Calculated properties

When the substitution step from [Sn(OH)4(H2O)2] + HF to [SnF(OH)3(H2O)2] + H2O in water is calculated with DLPNO-CCSD(T)/CBS//B3LYP-D4 plus ωB97M-V/SMD solvation with no outer waters (remark: not checked against measurements, and ωB97M-V/SMD's mean absolute error on binding constants is 8.1 log units), the decadic logarithm of Keq at 25 °C is 8.1. We ran rev-vdW-DF2 on the reaction NiCp(NO)* + O* → Ni(cyclo[CCHCHCHCH])(NO)* + OH* on Ni(111) (remark: this method puts whole depositions too far uphill; a ligand is bound by another atom than usual) and found that its ΔE_rxn (species adsorbed separately) is -0.36 eV. We ran r²SCAN+rVV10 on a free-standing (110) film of 5 cation layers cut from monoclinic (P21/c) HfO2 (bare) (remark: not checked against measurements) and found that its surface energy per unit area (mean of both faces) is 2.1 J/m², its ΔE_tot w.r.t. the bulk P21/c phase is 998.6 meV per cation and its absolute vacuum-level difference between the two surfaces is 0.04 eV. When an O self-interstitial (O_{i}) in alpha-quartz silica (P3221) (charge -2, atom: O with 2 Si at 1.67 to 1.75 Å, part of the defect) is calculated with r²SCAN ΔSCF (remark: such values missed their lab check), the ΔEB(O 1s) relative to the perfect crystal is -4.54 eV, the initial-state O 1s binding-energy shift with respect to the pristine crystal is -4.08 eV and the final-state contribution to the O 1s core-level shift relative to the perfect crystal is -0.46 eV. When gaseous ZrFCl2⁻ (singlet, anion of: dichlorofluorozirconium) is calculated with ωB97X-D3(BJ) (remark: a ground state's spin is unsure), the zero-point energy is 0.098 eV. We ran r²SCAN+rVV10 on AlN(10-10), with one NH2 on each top Al and one H on each top N, after adsorbing 1.1 HF per nm² (0.93 nm² cell) and found that its broken back-bond count per simulation cell is 0.0. When wurtzite-type AlN with zinc substituted on 33.3% and tantalum on 16.7% of the cation sites (stress-free, one quasi-random Al24Zn16Ta8N48 cell, lowest unconstrained path found for polarization reversal in 48 formula units) is calculated with DFT-LDA (remark: not checked against measurements), the ferroelectric switching energy barrier is 51.9 meV per formula unit. We ran LAK on r²SCAN geometries on a Zn atom (bonded to 4 O; 3.99 Å from the defect) at an O vacancy (charge +2; the missing O was bonded to 4 Zn; nearest metals Zn at 2.3 Å, Zn at 2.7 Å, Zn at 2.8 Å, Zn at 3.4 Å and Zn at 3.7 Å) in amorphous gallium-zinc oxide (1:5 Ga:Zn) (remark: such values missed their lab check; a learned potential made the glass; the sign means little, as η is near 1) and found that its ⁶⁷Zn quadrupolar coupling constant C_Q is 17.2 MHz. When the reaction SiH3* → SiH2* + H* (decomposition of an adsorbed fragment; the group's H moves to a surface Si atom that is two bonds from its site) at two neighbouring atoms of a step's edge (Si-SiH3 and bare Si) on otherwise H-terminated 4H-SiC(000-1) with bilayer steps (2.62 nm² cell) is calculated with rev-vdW-DF2//r²SCAN+rVV10 (remark: r2SCAN+rVV10 missed its lab check on barriers), the activation energy barrier (Ea) is 0.46 eV and the energy barrier of the reverse step is 0.53 eV. We ran rev-vdW-DF2 with HSE06 band edges on B at the Al position (BAl) in cubic aluminum phosphide (with the pure elements as reservoirs) (remark: not checked against measurements) and found that its energy of defect formation with the Fermi level at the gap centre is 1.74 eV and its equilibrium charge state for a mid-gap Fermi level is 0.00 e. We ran r2SCAN meta-GGA on an In atom (bonded to 5 O; 2.74 Å from the defect) at interstitial H (charge +1; as a hydroxyl; nearest metals Zn at 2.6 Å, In at 2.6 Å, In at 2.7 Å, Zn at 2.9 Å and Zn at 3.1 Å) in amorphous InGaZnO4 of low density (5.24 g/cm³) (remark: such values missed their lab check, which had only other elements; a learned potential made the glass) and found that its ¹¹⁵In C_Q is 250 MHz and its EFG asymmetry parameter η is 0.74. When the reaction NiCp(NO)(g) + 2 SiH4(g) → NiSi2(s) + 2 C2H2(g) + CO(g) + 3 H2(g) + NH3(g) is calculated with ωB97M(2) with measured sublimation enthalpies and rev-vdW-DF2's formation energy of the solid (remark: the same calculation in ωB97M-V missed its lab check), the ΔH_rxn(298 K) is 0.73 eV. When SiH2Cl on Co/Si-terminated CoSi(100) with 8.5 preadsorbed Cl atoms/nm² (1.17 nm² cell) is calculated with rev-vdW-DF2 (remark: the surface itself rearranges; the layer rearranges into a higher form than its reference, and a lower one may exist), the net Bader charge of the adsorbate is 0.11 e, the work function change upon adsorption, ΔΦ is 0.06 eV and the highest unscaled harmonic adsorbate frequency ω_max is 2241 1/cm. When the reaction O-H* + Hf(NMe2)4 → O-Hf(NMe2)3* + HNMe2 (Hf(NMe2)4 = tetrakis(dimethylamido)hafnium) at a full inhibitor layer of butanethiol (bound by BuSH + OH* → C4H9S* + H2O; 3.1 per nm²) on a-Ta2O5 with a surface OH coverage of 4.7 per nm² (1.27 nm² cell) is calculated with optB88-vdW//r²SCAN+rVV10 (remark: not checked against measurements; from a constrained structure, not a true saddle; one patch of a glass that a learned potential made; the slab has a lower form), the transition-state energy relative to the separated reactants is -0.86 eV and the barrier height measured from the adsorbed state is 0.81 eV. When the boron–osmium neutral-atom pair in isolation (lowest electronic state found, positive if the Os end is positive) is calculated with scalar-relativistic r²SCAN, the μ at 0.5 Å separation is -1.34 D, the μ at 0.6 Å separation is -1.14 D, the μ at 0.7 Å separation is -1.11 D, the μ at 0.8 Å separation is -1.49 D, the μ at 0.9 Å separation is -0.14 D and the μ at 1 Å separation is 1.05 D. When a Si dangling bond (three C back bonds) near the interface of SiO2 with the polar faces of 4H-SiC (0.8 Å into the 4H-SiC from interface 1, the Si face, (0001), of 4H-SiC against SiO2, total charge 0, reaction: Si-Cl + H2O → Si-OH + HCl) is calculated with r²SCAN+rVV10 (remark: one path at one site in one model; an end point may not be fully relaxed; not checked against measurements), the energy of the initial state with respect to a lone neutral passivated site and a free H2O molecule is -0.27 eV and the energy at the top of the reaction barrier, taking the isolated uncharged passivated site plus H2O in vacuum as zero is 1.23 eV. When 1/2[1-10](111) slip in gallium antimonide (GaSb) (F-43m) (in the shuffle set, with 10×10²⁰ free holes per cm³) is calculated with LDA on r²SCAN geometries (remark: not checked against measurements), the γus (normal and lateral relaxation) is 829 mJ/m². We ran RPBE//rev-vdW-DF2 on the reaction RhCp(CO)2* + H* → Rh(CO)2* + CpH* on Rh(111) (remark: this method puts whole depositions too far uphill) and found that its ΔE_rxn (species adsorbed separately) is 0.29 eV. We ran rev-vdW-DF2//r²SCAN+rVV10 on the reaction TiCl4 → TiCl3* + Cl* (dissociative adsorption) on pristine Mo(110) surface (1.12 nm² cell) (remark: not checked against measurements; the path is probably at a poor site) and found that its reaction energy relative to the separated reactants is -3.23 eV. We ran r2SCAN meta-GGA on a Ga atom (bonded to 4 O; 3.33 Å from the defect) (the higher in shift of 2 such) at an O vacancy (charge +2; the missing O was bonded to 3 Ga; nearest metals Ga at 2.0 Å, Ga at 2.1 Å, Ga at 2.5 Å, In at 3.0 Å and Ga at 3.3 Å) in amorphous indium-gallium oxide (1:5 In:Ga) (remark: not checked against measurements; a learned potential made the glass; without the cell's charged background, about 0.2 eV higher per unit of positive charge; with the core hole its sign may differ) and found that its initial-state contribution to the Ga 1s binding energy shift from the average over Ga atoms in the defect-free film is 0.33 eV and its Ga 1s binding energy shift without final-state effects, relative to the same atom in the absence of the defect is 0.19 eV. When a threefold-coordinated Si atom (Si_2O≡Si•) near the interface of La-doped HfO2/SiO2 on Si(001) (0.5 Å into the Si from interface 1, the upper (001) face of Si against SiO2) is calculated with r2SCAN meta-GGA (remark: one site in one model; the same calculation in HSE06 failed its lab check), the effective correlation energy U for defect charge q = 0 is 0.93 eV. We ran r²SCAN+rVV10 on a t-ZrO2 (101) slab in vacuum (P42/nmc, 3 cation layers) (indexed on a 3.6 × 3.6 × 5.2 Å cell, with 4 × (O replaced by 2 F) on each face per 45 Å² cell) (remark: not checked against measurements; it may have no barrier to the lower form; only metastable; the k-mesh can miss a band edge) and found that its ionisation energy (mean of both faces) is 10.29 eV, its electron affinity averaged over both surfaces is 5.40 eV and its computed bandgap energy (counting any surface states) is 4.9 eV. We ran CCSD(T)//PBE0-D3(BJ) on the gas-phase reaction SiH3(NiPr2) + NH3 → SiH3(NH2) + HNiPr2 (remark: not checked against measurements) and found that its enthalpy of reaction at 298 K is -6.0 kJ/mol. When the reaction MoO2Cl2 → MoO2Cl* + Cl* on bare Cu(111) (0.88 nm² cell, gas at 10 Pa) is calculated with transition-state theory on r²SCAN+rVV10 (remark: this method missed its lab check on sticking probabilities; the product can fall back, so it assumes a further step that takes 1 s), the log10 of the net turnover frequency in s⁻¹ at 150 °C, neglecting competing reactions is 4.2, the log10 of the net turnover frequency in s⁻¹ at 250 °C, neglecting competing reactions is 3.8, the log10 of the net turnover frequency in s⁻¹ at 350 °C, neglecting competing reactions is 1.9 and the log10 of the net turnover frequency in s⁻¹ at 450 °C, neglecting competing reactions is -0.1. When aqueous-phase Ge–H scission of GeF3-H by HF (3 further explicit waters, etchant at 1 mol/L, associative path) is calculated with r²SCAN-D4/SMD//B3LYP-D4 (remark: this method missed its lab check; the change with temperature is unreliable; ωB97M-V's barriers for Ge and SiGe are far above those from measured etch rates), the log10 of the per-bond transition state theory rate in s⁻¹ at 80 °C in 1 M etchant is 2.5. When Nb at the Ga position (NbGa) in CuAu-I ordered InGaAs2 (P-4m2) (net spin 1 μB at charge +1 and 2 μB at charge 0) is calculated with r2SCAN meta-GGA (remark: such values missed their lab check), the free-to-bound emission linewidth at 0 K (hole capture in charge state 0) is 0.11 eV. We ran r²SCAN-D4/SMD//B3LYP-D4 on the aqueous cleavage of the Si-C bond of Si(OH)3-C≡CH (a cluster model of a low-k film, as made or after a plasma) by OH⁻ (3 further explicit waters, etchant at 1 mol/L, associative path) (remark: this method missed its lab check) and found that its G_rel of the reactant complex (RC) at 25 °C, with the infinitely separated reactants set to zero is -26.7 kJ/mol, its ΔG‡(TS1) vs. separated reactants (Si–O formation + H transfer, 25 °C) is 34.1 kJ/mol, its Gibbs energy of the addition intermediate at 25 °C measured from the isolated reactants is 0.7 kJ/mol, its Gibbs free energy change ΔG on going from the separated reactants to the second TS (Si–C scission and hydrogen transfer) at 25 °C is 23.9 kJ/mol and its product-complex free energy at 25 °C, referenced to the free reactants is -67.8 kJ/mol. When the gas-phase dissociative electron attachment e⁻ + Hf(NH2)3(NMe2) → Hf(NH2)3 + NMe2⁻ is calculated with B2GP-PLYP-D3(BJ)//ωB97X-D3(BJ) (remark: not checked against measurements), the 0 K thermochemical limit for the reaction is 3.68 eV. When the reaction cyclo[CH(SiCl3)CHCHCHCH]* → (Cp)* + SiCl3* on Ni/Si-terminated NiSi(010) (axes b < a < c) is calculated with optB88-vdW//rev-vdW-DF2 (remark: not checked against measurements), the ΔE_rxn (species adsorbed separately) is -0.37 eV. When Na on Ga's site in beta-Ga2O3 (C2/m) (in its lowest form at each charge) is calculated with HSE06 hybrid DFT (remark: not checked against measurements), the formation energy change ΔE_form of the defect in charge state 0 for a -1.5% hydrostatic change in cell volume is 145 meV, the formation energy change ΔE_form of the defect in charge state 0 for a +1.5% hydrostatic change in cell volume is -154 meV, the E_form(ε_biax = -2%) − E_form(ε_biax = 0), (001) plane, q = 0 is 228 meV, the E_form(ε_biax = +2%) − E_form(ε_biax = 0), (001) plane, q = 0 is -274 meV, the strain-induced shift in formation energy for charge state q = 0, uniaxial stress along [100], ε = -1% is -29 meV and the strain-induced shift in formation energy for charge state q = 0, uniaxial stress along [100], ε = +1% is 30 meV. We ran r²SCAN+rVV10 on the reaction Sb (adatom) + Si (top layer) → Sb (top layer) + Si (adatom) (an adatom's exchange into the top layer) on clean Si(001)-(2×1) surface (2.36 nm² cell) (remark: not checked against measurements; a bare dimer is flat rather than buckled in some state) and found that its reaction energy to the product, at the best site found is -0.29 eV. When one H2 molecule in amorphous hydrogenated carbon (a-C:H) containing 36 at.% hydrogen (C96H54 model) is calculated with transition-state theory on r²SCAN on r²SCAN+rVV10 geometries (remark: the same calculation in r2SCAN+rVV10 missed its lab check on average over such films; the glass is a bond-switching model; uncertain by an order of magnitude or more; a real film may be far more permeable), the log10 P (P in mol m⁻¹ s⁻¹ Pa⁻¹, dilute gas, 25 °C, median of 5 cells) is -27.0, the log10 P (P in mol m⁻¹ s⁻¹ Pa⁻¹, dilute gas, 200 °C, median of 5 cells) is -21.9 and the log10 P (P in mol m⁻¹ s⁻¹ Pa⁻¹, dilute gas, 400 °C, median of 5 cells) is -19.3.